Simulation summary

Sr2SnS3F2 (space group Pnma) by r2SCAN0 → calculated minimum direct energy gap 4.30 eV
Ba2GdInTe5 (space group Cmc2_1, #36), structure relaxed with r2SCAN+rVV10 by PBE0 → calculated minimum direct energy gap 2.02 eV
orthorhombic Ca2Ge, with r2SCAN cell and atomic positions by HSE06 with spin-orbit coupling → calculated minimum direct energy gap 0.73 eV
Tl3AsSe3 (space group R3m, #160), structure relaxed with r2SCAN+rVV10 by HISS → calculated minimum direct energy gap 1.14 eV; vs experimental value: band gap 1.3 eV